Simulation summary

Zr₂SeTe₃ (space group Pm), ultrathin sheet, 1 layer; DFT-LDA (remark: doubtful); E_vac − E_F 5.1 eV